Relaxed structures from a DFT study of Sn on Zn's site near the interface of amorphous Al2O3 on amorphous InGaZn4O7

They can include metastable forms and reference structures, such as a clean host or a free molecule. Learned potentials proposed many of the starting structures, and made any amorphous part.

A periodic cell (Al104Ga22In22O310SnZn87), relaxed in HSE06:
546
Lattice="11 11 0 -11 11 0 0 0 25.5228" pbc="T T T"
Al -7.43 12.349 0.023
Al 3.665 12.342 0.005
Zn 3.558 15.397 0.037
Zn 0.711 12.365 0.144
O -5.552 14.835 0.117
Zn 0.536 1.356 0.185
O -2.438 7.779 0.167
O 5.504 14.868 0.156
O -2.457 18.737 0.167
Al -0.322 4.595 0.321
Zn 2.237 6.964 0.347
Zn -5.932 8.612 0.348
Al -0.305 15.587 0.333
Zn -0.478 7.907 0.425
Zn 5.107 8.647 0.373
Zn 2.211 17.993 0.384
Zn -0.49 18.899 0.428
Ga -4.441 11.49 0.476
Ga 6.673 11.491 0.495
O 7.015 9.719 0.565
O -3.991 9.752 0.56
In -3.494 16.869 0.614
In -3.43 5.836 0.658
O 3.214 8.813 0.751
O -7.807 8.858 0.759
O 3 5.607 1.406
O -4.995 7.22 1.408
Zn 8.627 13.294 1.414
Sn -2.357 13.441 1.437
O 3.004 16.625 1.417
O 6.01 7.223 1.453
O 3.975 12.827 1.681
O -7.094 12.869 1.683
O -0.558 1.573 1.835
O -0.136 12.394 1.849
O -3.229 3.974 2.046
O -4.187 12.438 2.042
O -0.13 4.487 2.102
O 0.881 7.597 2.101
In -3.248 8.461 2.102
In 7.773 8.465 2.12
O 6.888 12.356 2.097
O -3.524 15.275 2.081
O -0.094 15.492 2.115
O 0.898 18.612 2.072
In 5.726 14.19 2.258
In -5.445 14.26 2.285
Zn 4.455 6.517 2.39
Zn 4.464 17.531 2.378
O -2.388 6.572 2.524
Zn 1.372 5.694 2.564
Zn -8.628 8.918 2.61
Zn 2.421 8.863 2.597
Zn 1.38 16.709 2.586
O -2.177 17.689 2.632
Zn -0.168 10.782 2.8
Zn 10.746 10.924 2.821
O -1.455 20.415 2.934
O -1.439 9.327 2.955
O -9.307 10.695 3.041
O 1.792 10.605 3.14
Ga 3.098 11.949 3.066
Ga -7.955 11.975 3.075
Zn 0.33 2.815 3.162
Zn 0.382 13.769 3.152
O 4.882 15.88 3.299
O 4.727 4.882 3.386
Zn -0.529 18.695 3.503
In -2.085 4.831 3.628
Zn -0.471 7.694 3.566
O -7.192 7.933 3.616
O 3.814 7.901 3.644
O -4.019 9.629 3.607
O 6.97 9.579 3.643
In -2.065 15.861 3.639
O 2.169 2.464 3.818
O -6.574 11.053 3.837
O 2.238 13.431 3.835
O 4.459 11.028 3.869
Zn -4.663 11.69 3.863
Zn 6.345 11.66 3.866
O -5.36 13.552 4.343
Zn -5.686 8.962 4.418
O 5.596 13.56 4.356
O 1.897 5.498 4.465
Zn 5.307 8.945 4.455
O 1.975 16.467 4.457
Ga -2.326 10.017 4.589
Ga 8.654 10.008 4.592
In 3.461 14.867 4.644
O -0.802 3.423 4.684
O -0.777 14.406 4.655
In 3.323 3.9 4.755
Zn -5.232 5.721 4.826
O -0.693 11.137 4.791
O 10.284 11.167 4.806
O 0.906 19.36 4.839
O 0.917 8.377 4.909
Zn -5.274 16.698 4.857
O -1.074 6.331 5.009
Zn 2.604 7.332 5.096
O -1.039 17.277 5.104
Zn 2.61 18.326 5.068
Zn 1.076 10.329 5.18
O -3.417 5.02 5.291
Zn -10.016 10.294 5.271
O -3.434 16.021 5.271
O -3.297 11.432 5.351
O 7.686 11.416 5.372
O -4.643 7.381 5.532
O 6.335 7.352 5.57
Zn -6.727 11.468 5.73
Zn 4.275 11.465 5.749
In 0.397 15.818 5.744
In 0.33 4.86 5.755
O -2.083 8.652 5.803
O -2.078 19.618 5.768
Ga -2.873 6.878 5.903
Zn -1.555 12.534 5.933
Ga -2.884 17.856 5.915
Zn 9.417 12.529 5.958
O -6.364 15.611 6.129
O 4.658 15.651 6.089
O -5.882 9.748 6.183
O 5.098 9.733 6.22
O -8.58 11.231 6.207
O 2.428 11.214 6.25
In -4.529 14.22 6.181
In 6.465 14.23 6.188
In -0.27 7.972 6.63
In -0.265 18.901 6.58
O 1.799 3.604 6.657
O 1.815 14.585 6.692
O 3.246 18.746 6.842
O 3.25 7.723 6.866
Zn -4.342 10.811 6.904
Zn 6.642 10.798 6.924
Zn 1.526 1.664 7.038
O -5.611 12.461 7.016
O 5.389 12.464 7.032
Zn 1.535 12.663 7.052
O -2.789 13.455 7.147
Zn -5.676 8.135 7.212
Zn 5.322 8.117 7.239
O 8.202 13.467 7.156
O 0.544 6.171 7.428
O 0.583 17.156 7.441
O 0.722 20.485 7.428
Zn -8.232 9.595 7.456
Zn 2.777 9.583 7.483
O -0.287 1.477 7.608
O 0.761 9.442 7.568
O -0.284 12.472 7.608
O -2.268 6.919 7.73
O -2.268 17.914 7.739
Zn 4.704 5.108 8.01
Zn 4.697 16.124 7.977
O -4.716 15.046 8.195
O 6.267 15.053 8.197
Zn 2.341 17.792 8.236
Zn 2.318 6.798 8.254
Ga 1.975 3.844 8.524
O -5.391 6.773 8.529
O -4.224 9.673 8.456
O 6.781 9.661 8.47
Ga 1.983 14.843 8.544
Zn -1.288 2.865 8.562
O 5.611 6.757 8.555
Zn -6.749 12.19 8.572
Zn 4.249 12.188 8.588
Zn -1.285 13.862 8.555
Zn 0.042 21.823 8.641
Zn 0.05 10.841 8.669
Zn -3.68 5.64 8.834
Zn -3.987 13.367 8.804
Zn 7 13.373 8.808
Zn -3.671 16.637 8.845
O -7.16 10.311 8.92
O 3.852 10.307 8.946
O -8.432 13.131 8.881
O 2.575 13.131 8.916
Zn -0.749 5.73 8.974
Zn -0.731 16.723 8.969
O 3.115 5.128 9.12
In -2.671 8.529 9.138
In 8.337 8.516 9.145
O 3.132 16.131 9.125
O 0.404 4.013 9.423
O -2.204 4.477 9.355
O 0.413 15.012 9.443
O -2.192 15.473 9.355
O -1.489 10.131 9.714
O 9.518 10.127 9.704
O 2.384 7.732 9.884
O -5.308 12.413 9.933
O 5.695 12.415 9.944
O 2.359 18.755 9.851
Zn 5.711 10.247 10.104
Zn -5.287 10.255 10.095
O -2.429 13.047 10.088
O 8.569 13.049 10.085
O -9.817 10.968 10.244
O -0.531 7.127 10.287
O 1.183 10.974 10.278
O -0.534 18.129 10.282
O -3.452 7.104 10.414
Zn -5.461 7.287 10.395
Zn 5.54 7.285 10.414
O -3.451 18.098 10.427
In -8.141 9.621 10.691
In 2.858 9.618 10.708
Ga -2.427 11.379 10.836
Ga 8.576 11.376 10.826
In -8.85 12.696 10.97
In 2.155 12.698 10.995
Ga -2.571 3.684 11.117
Ga 1.105 7.267 11.084
Ga -2.566 14.684 11.116
Ga 1.106 18.269 11.071
Zn 3.475 5.109 11.241
O -6.229 8.852 11.239
Zn 3.483 16.109 11.238
O 4.773 8.849 11.258
Zn 0.411 4.404 11.393
Zn -0.207 9.977 11.413
O -3.821 10.4 11.384
O 7.187 10.396 11.381
Ga -5.59 13.477 11.395
Ga 5.413 13.475 11.405
O -4.385 14.895 11.365
O 6.613 14.896 11.37
Zn 0.416 15.406 11.404
Zn -0.203 20.974 11.401
O -7.293 14.183 11.488
O 3.714 14.189 11.521
Zn -2.009 6.964 11.733
Zn -2.003 17.96 11.738
O -7.517 11.323 11.819
O 3.492 11.322 11.83
O -1.395 4.938 11.853
O -6.044 6.153 11.944
O -1.393 15.936 11.858
O 4.951 6.143 11.954
O 1.212 19.82 12.048
O 1.713 5.769 12.065
O 1.207 8.819 12.058
O 1.722 16.777 12.058
O 0.737 2.658 12.154
O -1.202 11.431 12.186
O 9.807 11.431 12.17
O 0.737 13.661 12.172
O -1.587 8.656 12.662
O -1.582 19.656 12.66
Zn -4.525 5.305 12.786
Zn -4.524 16.3 12.786
O -2.531 2.639 12.897
O -2.533 13.64 12.9
Zn -6.263 7.859 12.978
Zn 4.737 7.851 12.989
Zn -3.246 9.589 13.034
Zn 7.756 9.585 13.032
Ga -0.803 1.977 13.123
O -5.37 12.638 13.135
O 5.635 12.636 13.143
Ga -0.805 12.98 13.135
Al -6.883 11.541 13.419
Al 4.123 11.541 13.429
O -2.997 6.243 13.62
O -2.998 17.24 13.622
Zn 0.028 8.586 13.705
Zn 0.035 19.584 13.699
Zn -1.328 5.294 13.804
Zn -1.331 16.289 13.809
O 3.013 7.54 13.891
O 3.017 18.54 13.89
Al 2.016 6.076 14.041
Al 2.019 17.078 14.042
O -4.657 8.333 14.107
O 6.346 8.331 14.107
Ga -3.881 13.421 14.12
Ga 7.12 13.426 14.119
Zn -6.686 14.256 14.088
Zn 4.31 14.259 14.08
Zn 1.569 2.7 14.151
O 2.734 4.436 14.239
O 0.234 6.678 14.247
Zn 1.57 13.696 14.161
O 2.731 15.436 14.243
O 0.237 17.675 14.245
O -6.77 9.994 14.339
O 4.231 9.992 14.344
O -7.812 12.668 14.288
O 3.191 12.666 14.297
O -4.812 15.066 14.345
O 6.186 15.07 14.344
O 0.196 1.258 14.43
O -0.447 3.749 14.396
O 0.195 12.258 14.439
O -0.455 14.744 14.406
O -3.785 10.642 14.619
O 7.217 10.64 14.615
O 1.246 20.64 14.847
O 1.244 9.64 14.851
Al -3.436 7.32 14.979
Al -8.139 8.929 14.951
Al 2.86 8.93 14.951
Al -3.434 18.318 14.979
Al -5.209 9.766 15.254
Al 5.794 9.764 15.254
Al -10.629 11.01 15.565
Al 0.37 11.009 15.572
O -3.202 12.888 15.775
O 7.8 12.889 15.771
O -1.974 7.838 15.854
O -1.968 18.831 15.851
O 4.347 5.689 16.014
O 1.834 6.013 16
O -1.284 10.429 15.97
O 9.718 10.425 15.961
Al -2.874 11.181 15.991
Al 8.13 11.183 15.985
O 4.346 16.688 16.02
O 1.834 17.012 16.004
Al -0.234 3.787 16.113
Al 0.202 6.713 16.068
Al -0.234 14.781 16.121
Al -5.104 15.776 16.06
Al 5.894 15.775 16.06
Al 0.2 17.709 16.066
Al 2.969 4.435 16.152
O -4.189 6.375 16.234
O -6.409 14.244 16.167
O 4.59 14.244 16.165
Al 2.968 15.433 16.156
O -4.189 17.375 16.233
O 1.497 3.264 16.265
O 1.497 14.261 16.272
O -0.895 5.431 16.592
O -7.818 8.419 16.594
O 3.182 8.422 16.594
O -5.671 11.164 16.557
O 5.33 11.164 16.558
O -0.892 16.426 16.598
O -4.654 8.897 16.7
O 6.355 8.898 16.698
O -3.606 4.16 16.977
Al -1.272 8.968 16.973
O -3.604 15.159 16.979
Al -1.27 19.966 16.966
O 0.329 8.196 17.07
O -10.099 11.549 17.069
O 0.908 11.545 17.075
Al -6.161 12.781 17.115
Al 4.838 12.781 17.114
O 0.33 19.193 17.067
O -1.152 2.888 17.242
O -1.151 13.883 17.251
Al 3.498 6.494 17.4
Al 3.499 17.488 17.408
Al 1.616 2.007 17.534
Al -2.457 5.374 17.538
Al 1.62 13.005 17.543
Al -3.037 13.542 17.525
Al 7.961 13.542 17.521
Al -2.453 16.368 17.543
O -3.269 10.999 17.731
O 7.736 11.004 17.724
Al -4.59 7.456 17.793
Al 6.415 7.456 17.791
Al 1.921 8.66 17.83
Al 1.92 19.65 17.828
O 3.069 4.727 17.935
O -7.718 12.531 17.939
O 3.287 12.533 17.95
O 3.068 15.723 17.942
Al -4.926 10.24 17.973
Al 6.081 10.242 17.972
O -4.831 13.335 18.207
O 6.167 13.337 18.206
O -5.989 6.564 18.441
O 5.01 6.57 18.434
O -3.229 6.599 18.568
O 2.404 7.196 18.614
O -3.229 17.593 18.568
O 2.409 18.194 18.624
O -1.515 9.433 18.673
O -1.519 20.427 18.664
O -8.794 10.032 18.836
O 2.212 10.038 18.845
O 1.089 2.944 18.927
O 1.09 13.941 18.936
Al -0.81 3.079 19.091
O -1.84 4.58 19.093
O -5.019 8.82 19.078
O 5.995 8.82 19.073
O -2.212 12.893 19.084
O 8.788 12.897 19.075
Al -0.807 14.073 19.104
O -1.842 15.571 19.098
Al -2.066 11.135 19.237
Al 8.939 11.137 19.227
Al -7.682 11.336 19.244
O -5.922 11.129 19.316
O 5.086 11.125 19.321
Al 3.327 11.338 19.256
Al 2.505 4.186 19.487
Al 2.507 15.185 19.497
Al -5.266 14.092 19.718
Al 5.736 14.095 19.718
O -4.56 15.687 20.05
O -4.556 4.689 20.052
O 1.124 5.299 20.054
Al -2.827 5.629 20.146
Al -5.816 5.927 20.076
Al 5.181 5.928 20.067
Al -0.995 8.506 20.065
O -7.062 14.095 20.096
O 3.942 14.101 20.111
O 1.129 16.296 20.068
Al -2.831 16.622 20.148
O 0.721 19.408 20.147
Al -1.004 19.499 20.058
O 0.729 8.414 20.153
Al 2.018 6.958 20.318
O 10.665 11.25 20.252
O -0.327 11.252 20.272
Al 2.018 17.958 20.33
Al -9.832 10.143 20.414
Al 1.18 10.148 20.429
O -1.672 6.999 20.463
O 7.759 10.809 20.546
O -1.672 17.989 20.46
O 3.561 5.565 20.619
Al -5.963 8.631 20.561
Al 5.05 8.636 20.555
O -3.249 10.804 20.556
O 3.566 16.57 20.635
Al -4.905 11.332 20.845
Al 6.109 11.338 20.849
O -8.566 11.416 20.78
O 2.454 11.412 20.8
O -0.488 3.031 20.929
O -0.48 14.03 20.943
O -7.69 8.323 20.97
O 3.323 8.318 20.953
O -5.099 13.056 21.143
O 5.906 13.06 21.14
O 5.858 7.148 21.177
O -5.146 7.151 21.186
Al 0.551 4.366 21.4
Al 0.555 15.367 21.418
Al -0.267 1.43 21.648
O -1.483 9.186 21.644
O -5.712 9.977 21.647
O 5.313 9.974 21.648
O -1.494 20.18 21.636
Al -0.258 12.431 21.669
Al -6.755 13.616 21.829
Al 4.269 13.619 21.845
O 2.165 3.761 22.014
O -2.64 5.554 22.019
O 2.172 14.768 22.032
O -2.639 16.543 22.02
O 1.831 6.634 22.117
O 1.832 17.637 22.132
Al -1.978 7.3 22.185
Al -2.593 10.482 22.222
Al 8.407 10.49 22.214
Al -1.975 18.289 22.18
O -10.068 10.075 22.352
O 0.95 10.074 22.368
Al 3.267 5.322 22.48
O -1.781 12.135 22.514
O 9.233 12.126 22.515
Al 3.278 16.33 22.5
Al -8.671 11.318 22.57
Al 2.352 11.314 22.595
Al -8.026 8.057 22.739
Al 2.988 8.051 22.719
O -7.055 12.138 22.754
O 3.963 12.145 22.782
O -6.308 15.067 22.791
O 4.707 15.07 22.819
O 1.051 1.62 22.906
O -0.224 4.814 22.944
O 1.067 12.618 22.926
O -3.371 7.939 23.008
O 7.632 7.905 23.012
O -4.178 11.309 22.987
O 6.843 11.319 22.978
O -0.231 15.825 22.952
O 4.212 6.804 23.135
Al -5.026 7.213 23.077
Al 5.969 7.206 23.064
O -6.788 6.819 23.152
Al -2.054 4.59 23.334
O -0.566 7.491 23.262
Al -2.051 15.587 23.34
O -0.567 18.489 23.257
Al -0.38 9.304 23.372
O 3.284 9.81 23.442
Al 5.08 10.55 23.369
Al -5.96 10.553 23.364
O -3.463 14.39 23.387
O 7.553 14.378 23.398
Al -0.393 20.3 23.359
O -7.759 9.838 23.465
Al -3.141 12.669 23.49
Al 7.901 12.657 23.54
Al 0.818 6.356 23.634
Al 0.818 17.358 23.646
Al 1.607 3.264 23.737
Al 1.645 14.278 23.755
O 8.954 9.935 23.88
O -2.031 9.954 23.889
Al -4.996 15.203 23.983
Al 6.037 15.213 24.001
O 2.259 5.083 24.058
O -5.253 8.869 24.08
O 5.762 8.852 24.081
O 2.274 16.088 24.076
O -4.471 5.876 24.213
O 1.952 7.848 24.191
O -4.497 16.863 24.205
O 1.938 18.859 24.212
Al -3.302 8.901 24.546
Al 7.694 8.879 24.539
O -8.037 13.725 24.737
O 2.991 13.734 24.78
Al 2.144 9.539 24.962
Al -8.898 9.565 24.986
O 0.357 3.169 25.069
O -1.931 4.765 25.11
O 0.322 9.512 25.071
O -6.013 11.399 25.063
O 5.089 11.406 25.06
O 0.379 14.178 25.059
O -1.948 15.717 25.14
O 0.283 20.516 25.067
O -3.078 12.498 25.236
O 8.04 12.467 25.26
O 0.347 6.157 25.408
O 2.26 11.282 25.389
O 0.327 17.155 25.404
Zn 3.528 4.389 25.516
O -8.864 11.316 25.471
